Calculations on the initial uptake of dicarbonyl(methylcyclopentadienyl)(nitrosyl)molybdenum with no inhibitor on amorphous MoO3 with 4.1 OH per nm² (a model of molybdenum's native oxide) versus amorphous SiO2 with 4.1 OH per nm² (precursor at 10 Pa) with transition-state theory on optB88-vdW//r2SCAN+rVV10 (no better than guessing on published processes) (remark: r2SCAN+rVV10 missed its lab check on sticking probabilities; first steps on ideal surfaces, not a film's selectivity; one patch of a glass that a learned potential made; the limits are for a further step that takes 1 s or no time; the slab has a lower form; this approach missed its lab check on selectivity; uptake on oxidised Mo is rough) yield a lower-bound estimate of the decadic logarithm of the uptake-rate ratio of oxidised Mo to SiO$_2$ at 150 °C of -1.9 and an upper estimate of the log10 relative uptake rate, surface-oxidized Mo versus SiO$_2$, at 150 °C of 9.2.